Computed values

Q: What does r2SCAN meta-GGA give for Sr4PtO6 [R-3c]?
A: The crystal density is 6.52 g/cm^3, the energy above the convex hull of competing phases is -83 meV per atom and the cohesive energy Ec is 5.21 eV atom⁻¹.

Task: estimate the r2SCAN meta-GGA result for monoclinic tungsten trioxide [P21/c, monoclinic].
Answer: lattice thermal conductivity along the most conductive direction at 300 K (BTE, r2SCAN) 10.01 W/mK

Q: What does r2SCAN meta-GGA give for the (20-21) surface of Mn3Pt [P63/mmc, hexagonal]?
A: The E_vac − EF is 4.37 eV.

Q: What does r2SCAN+rVV10 give for Pb7SnTe8 [Fm-3m]?
A: The modulus of rigidity is 28 GPa and the elastic modulus (E) is 70 GPa.